First-principles data

- ZnCd2Cl6, sheet, at the lattice parameters of Mg2ZnCl6: HSE06@PBE electron affinity 3.31 eV
- MnAg2Se2O8 [C2/c, No. 15]: PBE+U formation energy from the elements -1.15 eV per atom
- MoW3O12 [R-3, No. 148], -1% isotropic strain within the (11-20) plane: DFT (PBE) (remark: doubtful) electron effective mass 0.24 m0
- Mn2CaSe3 [P-3m1, No. 164]: DFT-LDA (remark: not the ground state) net magnetization 1.56 μB/atom
- Ge3Si [P3m1, No. 156], +3.6% [1-100]/[0001] shear strain: GFN1-xTB (tight binding) theoretical direct gap Eg,dir 0.360 eV
- VW3S8 [Pmm2, No. 25], +1.6% [100] uniaxial strain: GFN1-xTB (tight binding) volume 16.7 Å³/atom
- Si2N2O [Cmc2_1, No. 36], +1.2% isotropic strain within the (010) plane: DFT (PBEsol) electron effective mass 0.45 m0
- NiPO3 [R3m, No. 160]: DFT (PBEsol) volume 11.4 Å³/atom